Computed values

Q: What does LDA give for Ir on the Si site (Ir(Si)) (site 1 of 2) in keatite (SiO2) (sublattice concentration 1/12) (remark: doubtful: it includes the strain energy of another functional's geometry)?
A: The substitution energy is 10.27 eV.

Q: What does BLYP give for Pb substituting for In (site 2 of 2) in Y9In3N2 (P-3m1) (1 in 6) (remark: doubtful: it includes the strain energy of another functional's geometry)?
A: The substitution energy is 0.11 eV.

Task: estimate the MACE-MPA-0 (machine-learned potential) result for Pt substituting for Ag in AgCuAsO4 (I-4) (1 in 4).
Answer: substitution energy 0.95 eV

Q: What does PBEsol give for Si substituting for Ge in CaPtGe (P31m) (1 in 9)?
A: The substitution energy is -0.05 eV.